DFT results

Q: What does rev-vdW-DF2//r2SCAN+rVV10 give for the etch step (*O)3SiH + HCl(g) → (*O)2SiHCl + *OH (HCl breaking the Si-O back bond) on α-cristobalite SiO2(101) with 4.9 Si-H per nm² (in-plane cell area of 1.63 nm²) (remark: r2SCAN+rVV10 missed its lab check on barriers)?
A: The activation energy from the adsorbed state is 1.25 eV, the relative TS energy (separated reactants = 0) is 1.00 eV, the E_a,rev is 0.28 eV and the effective activation energy E_a,eff (greatest rise from any state to any later state) is 1.25 eV.

Task: estimate the ωB97M-V//r2SCAN+rVV10 with a CCSD(T) cluster correction result for the reaction H2(g) + Cl* → H* + HCl(g) (exchange with a surface group; the two bonds swap partners) at a surface Si atom on chlorine-passivated silicon (001) 2×1 surface at −3.0% strain parallel to the surface (surface supercell of 2.22 nm²) (remark: not checked against measurements).
Answer: activation energy from the adsorbed state 2.43 eV, saddle-point energy relative to the separated reactants 2.39 eV and reverse barrier from the adsorbed products 1.87 eV